Crystal & Space group & Functional & Result \\
\hline
SrCaHf₂O₆ (strontium calcium hafnium oxide) & I-42m & GGA-PBE & V/N 13.6 Å3/atom \\
GaIMnS₂ & P2/m & PET-OMat-S (machine-learned potential) & formation energy -0.32 eV per atom \\